[N12] Al4Ni3Ru(110) surface (P4/mmm), 8.3 Å film (remark: doubtful: it includes the strain energy of another functional's geometry): surface formation energy = 2.05 J/m2
[HSE06] ordered MgSe0.5Te0.5 (P3m1): calculated energy gap = 2.63 eV
[HSE06] ordered Cd0.75Zn0.25Se0.75Te0.25 (R3m), neutral selenium-on-tellurium antisite (Se_Te), 32-atom cell: average nearest-neighbor outward relaxation at the defect site = -0.129 Å, maximum host-atom displacement = 0.138 Å
[r2SCAN+SOC] Zn3AuPt2Y3(10-10) surface (P-62m), 18.9 Å film: electronic DOS in a window of about ±0.2 eV centered on the Fermi energy = 0.652 states/eV per atom
[r2SCAN+D3(BJ)-ATM] Zr2Y3N4 (P-3m1): electronic DOS in a window of about ±0.4 eV centered on the Fermi energy = 0.379 states/eV per atom
[PBEsol] PdPt6Ca3B2 (C2/m), neutral boron-site vacancy (V_B), 36-atom cell: electronic DOS in a window of about ±0.4 eV centered on the Fermi energy = 0.364 states/eV per atom
[r2SCAN+rVV10] NiPt2Fe3 (C2/m): electronic DOS in a window of about ±0.2 eV centered on the Fermi energy = 0.575 states/eV per atom, DOS spin polarization near E_F = -47.81 %, maximum site-projected spin moment = 3.182 μB
[LDA] SnPdScLi(110) surface (F-43m), 9.1 Å film (remark: doubtful: it includes the strain energy of another functional's geometry): surface formation energy = 1.52 J/m2